Simulation summary

Calculations on the elementary step C2H6_ad → 2 CH3_ad on Si-terminated NbSi2(10-12) with rev-vdW-DF2 (remark: not checked against measurements) yield an energy change of the surface reaction, each species adsorbed on its own of -0.67 eV. With optB88-vdW//rev-vdW-DF2, we obtain for the reaction Al(CH3CH(CH2)CH3)(EtCp)* → Al(CH3CH(CH2)CH3)* + (EtCp)* on Al-terminated RuAl(100) (remark: this method puts whole depositions too far uphill) an energy change of the surface reaction, each species adsorbed on its own of 0.41 eV. Calculations on MoO2(HCl)(NH)* → MoO2(NH)* + HCl* on the Mo/N-terminated β-Mo2N(001) surface with rev-vdW-DF2 (remark: this method puts whole depositions too far uphill) yield an energy change of the surface reaction, each species adsorbed on its own of -0.12 eV. Calculations on the reaction SiCl3* → SiCl2* + Cl* (decomposition of an adsorbed fragment; the group's Cl moves to a surface Si atom that is two bonds from its site, and its Si atom bonds to a surface Si atom that is two bonds from its site) at the two atoms of one dimer (Si-SiCl3 and Si-Cl) on otherwise clean Si(001)-2×1 (2.36 nm² cell) with r²SCAN+rVV10 (remark: not checked against measurements; a state with two lone dangling bonds may have a lower, spin-polarized form) yield a reaction energy ΔE of -0.65 eV. Calculations on the reaction Ta((CH3)3CNH)N* → TaN* + (CH3)3CNH* on N-terminated ε-TaN(10-11) with r²SCAN+rVV10//rev-vdW-DF2 (remark: this method puts whole depositions too far uphill) yield an energy change of the surface reaction, each species adsorbed on its own of 0.00 eV. With RPBE//r²SCAN+rVV10, we obtain for the reaction BH2* → BH* + H* (decomposition of an adsorbed fragment; the group's H moves to a surface C atom that is two bonds from its site) at two neighbouring atoms of a step's edge (C-BH2 and bare C) on otherwise H-covered 4H-SiC(0001) with bilayer steps (2.62 nm² cell) (remark: not checked against measurements; other bonds change too) a reaction energy ΔE of -0.66 eV. Calculations on the elementary step AlI2* + * → AlI* + I* on Mo(321) with r²SCAN+rVV10//rev-vdW-DF2 (remark: this method puts whole depositions too far uphill; a bond is so stretched that an adsorbate may be little more than its pieces) yield an energy change of the surface reaction, each species adsorbed on its own of -1.91 eV. Calculations on the reaction Co(Cp)* + O* → Co(cyclo[CCHCHCHCH])* + OH* on Co(0001) with r²SCAN+rVV10//rev-vdW-DF2 (remark: this method puts whole depositions too far uphill) yield an energy change of the surface reaction, each species adsorbed on its own of 0.27 eV. Calculations on the reaction H2O* + O* → 2 OH* on Ru(0001) precovered with 11.8 O per nm² (lateral cell area: 1.02 nm²) with RPBE//rev-vdW-DF2 (remark: not checked against measurements; the layer rearranges into a higher form than its reference, and a lower one may exist) yield an energy change of the surface reaction, each species adsorbed on its own of 0.55 eV. With RPBE//rev-vdW-DF2, we obtain for the reaction CHCH(C)O* → CHCHO* + C* on Ir(211) (remark: not checked against measurements) an energy change of the surface reaction, each species adsorbed on its own of -0.94 eV. Calculations on the reaction SiHF3* → SiF3* + H* on W(110) with optB88-vdW//rev-vdW-DF2 (remark: not checked against measurements) yield an energy change of the surface reaction, each species adsorbed on its own of -1.51 eV. Calculations on the reaction CNC(CH2)NC* → CH2CNC* + CN* on Rh(111) with r²SCAN+rVV10//rev-vdW-DF2 (remark: not checked against measurements; the slab's lower magnetic state isn't used) yield an energy change of the surface reaction, each species adsorbed on its own of 0.21 eV. Calculations on the dissociation of adsorbed Al(N(CH3)2)2F into adsorbed Al(N(CH3)2)F and N(CH3)2 on Al/Co-terminated CoAl(110) with r²SCAN+rVV10//rev-vdW-DF2 (remark: this method puts whole depositions too far uphill; the slab's lower magnetic state isn't used) yield an energy change of the surface reaction, each species adsorbed on its own of -0.06 eV. Calculations on the ligand transfer F* + BCl3 → Cl* + BFCl2, which hands Cl to a top Ga atom (originally bonded to 5 F) on 5-fold site on the GaF3(01-12) surface (A = 2.01 nm² per surface cell) with rev-vdW-DF2//r²SCAN+rVV10 (remark: not checked against measurements; the ligand ends on another atom) yield a reaction energy at infinite separation of both reactants and products of -0.79 eV and a product desorption energy of -0.01 eV. With RPBE//rev-vdW-DF2, we obtain for the decomposition of surface-bound SiIOH to surface-bound OH and SiI on silicon-terminated Mo3Si(110) (remark: not checked against measurements) an energy change of the surface reaction, each species adsorbed on its own of 0.09 eV. With r²SCAN+rVV10//rev-vdW-DF2, we obtain for HCO* → CO* + H* on the Si/Ti-terminated C54-TiSi2(131) surface (lattice parameters a < b < c) (remark: not checked against measurements) an energy change of the surface reaction, each species adsorbed on its own of 0.34 eV. With optB88-vdW//r²SCAN+rVV10, we obtain for the reaction BuCCH → C6H9* + H* (by C-H scission, with the H going to the surface's N; BuCCH = 1-hexyne) on bare TiN(100) (1.16 nm² cell) (remark: not checked against measurements) a reaction energy from the separated reactants to the adsorbed products of -0.20 eV. With rev-vdW-DF2//r²SCAN+rVV10, we obtain for the reaction H* + H* → H2(g) (recombinative desorption) at neighbouring atoms of two dimers in one row (Ge-H and Ge-H) on H-covered Si0.5Ge0.5(001)-2×1, strained to the lattice of Si (−2.0%) (2.36 nm² cell) (remark: not checked against measurements; its electronic state is in doubt; one random arrangement of the alloy) a pre-desorption reaction energy (to adsorbed products) of 1.43 eV and a desorption energy of the gaseous product of 0.13 eV. With r²SCAN+rVV10//rev-vdW-DF2, we obtain for the reaction HCl* → Cl* + H* on Al-terminated θ-CuAl2(001) precovered with 5.5 Cl per nm² (lateral cell area: 1.46 nm²) (remark: not checked against measurements; an adsorbed state may be short-lived) an energy change of the surface reaction, each species adsorbed on its own of -0.94 eV. With HSE06-D3(BJ)//r²SCAN+rVV10, we obtain for the reaction O-H* + WCl5 → O-WCl4* + HCl at a full inhibitor layer of acetic acid (bound by AcOH + OH* → C2H3O2* + H2O; 5.4 per nm²), less one molecule per cell, on amorphous Al2O3 with 7.2 OH per nm² (1.11 nm² cell) (remark: not checked against measurements; one patch of a glass that a learned potential made; the reference layer relaxed to a lower form; the slab has a lower form) a reaction energy including product desorption, relative to the separated reactants of -0.40 eV. With rev-vdW-DF2//r²SCAN+rVV10, we obtain for the reaction O-[C5H13O2Si]* + RuCp2 → O-Ru(C5H5)* + [C5H13O2Si]C5H5 (RuCp2 = bis(cyclopentadienyl)ruthenium) at a full inhibitor layer of trimethoxy(propyl)silane (bound by Si(nPr)(OMe)3 + H* → SiC5H13O2* + CH4O; 2.8 per nm²), less one molecule per cell, on amorphous SiO2 with 4.1 OH per nm² (1.45 nm² cell) (remark: not checked against measurements; one patch of a glass that a learned potential made; the separated products may be too high; the slab has a lower form) a reaction energy including product desorption, relative to the separated reactants of 3.36 eV. With RPBE//rev-vdW-DF2, we obtain for the cleavage of adsorbed C2H6 into 2 surface-bound CH3 fragments on the silicon-terminated (011) surface of PtSi (unit cell with b < a < c) (remark: not checked against measurements) an energy change of the surface reaction, each species adsorbed on its own of -1.52 eV. With rev-vdW-DF2, we obtain for the reaction SiH3N(C(CH3)(NCH(CH3)2))(CH(CH3)2)* → SiH2N(C(CH3)(NCH(CH3)2))(CH(CH3)2)* + H* on Si-terminated NiSi2(111) (remark: not checked against measurements) an energy change of the surface reaction, each species adsorbed on its own of -1.10 eV. With rev-vdW-DF2, we obtain for the reaction Ti(CH3CH(CH3)O)3(CH3C(CH3)O)* → Ti(CH3CH(CH3)O)3* + CH3C(CH3)O* on Al-terminated Al3Ti(110) (remark: this method puts whole depositions too far uphill) an energy change of the surface reaction, each species adsorbed on its own of 0.56 eV.